Task: estimate the r2SCAN meta-GGA result for lithium strontium fluoride (Li2SrF4) (No. 97).
Answer: atomic volume 12.4 Å³ per atom

Task: estimate the r2SCAN meta-GGA result for the Mn-Fe-Co compound MnFe4Co5 (No. 83).
Answer: net magnetic moment μ 2.39 μB per atom

Q: What does r2SCAN meta-GGA give for the Mn-Ni-Sn compound Mn7NiSn (No. 156)?
A: The misfit strain ε on Co(0001) (optimal simple match with symmetry preserved) is 1.8 %.

Task: estimate the r2SCAN meta-GGA result for Cr3O2 (Cccm).
Answer: calculated band gap E_g 0.00 eV

Q: What does r2SCAN+U give for trimanganese tetroxide (No. 141)?
A: The calculated direct band gap is 1.47 eV.

Q: What does r2SCAN meta-GGA give for Mn6NiGaSn (P3m1)?
A: The mass density is 7.23 g/cc, the energy of cohesion is 3.47 eV atom⁻¹ and the DOS at E_F is 0.735 per eV per atom.

Task: estimate the r2SCAN meta-GGA result for BBaLuMgO5 (No. 100).
Answer: net magnetic moment μ 0.00 μB per atom

Q: What does r2SCAN+U give for chromium tungsten oxide (Cr3WO6) (No. 148)?
A: The mass density is 7.08 g/cc and the energy above the convex hull of competing phases is 65 meV atom⁻¹.

Task: estimate the r2SCAN meta-GGA result for beryllium cobalt sulfide (Be4Co3S7) (No. 5).
Answer: mass density 3.25 g/cc, energy above the convex hull of competing phases 32 meV atom⁻¹ and energy of cohesion 4.46 eV atom⁻¹

Task: estimate the r2SCAN meta-GGA result for magnesium nickel cobalt selenide (Mg2NiCo2Se5) (No. 119) (remark: the magnetic order is undecided).
Answer: largest site-resolved magnetic moment 2.34 μ_B, magnetisation μ_0M 0.20 T and absolute value of the spin polarization at E_F 96 %

Q: What does r2SCAN meta-GGA give for cubic O3SrTc?
A: The atomic volume is 12.4 Å³ per atom.

Q: What does r2SCAN+rVV10 give for ZrCuSiAs-type AsLaMnO?
A: The net magnetic moment μ is 0.00 μB per atom.